With HSE, we obtain for Ga replacing Al neighboring the N vacancy in AlN (charge +2, spin 1/2, about Cs symmetry, nucleus: Al with 3 N at 1.83 to 1.84 Å, 3.39 Å from the atom with the most spin, mean of 2 alike) a ²⁷Al C_Q of 24.9 MHz, an EFG asymmetry parameter η of 0.11, a spin-up minus spin-down electron count in the atom's Voronoi cell of 0.185 electrons, a s contribution to the site's PAW-sphere spin magnetisation of 0.005 electrons, an atomic p spin population ρ_p (PAW sphere) of 0.024 electrons and an atomic d spin population ρ_d (PAW sphere) of 0.006 electrons.
With DD-PBE0 on HSE06 geometries, we obtain for C replacing Al neighboring Ca replacing Al in α-Al2O3 in R-3c (charge +1, spin 1/2, about C1 symmetry, nucleus: Al with 6 O at 1.83 to 1.97 Å, 1.83 Å from the atom with the most spin) (remark: a lower, rearranged state exists) a ²⁷Al C_Q of -5.74 MHz and a spin-up minus spin-down electron count in the atom's Voronoi cell of -0.008 electrons.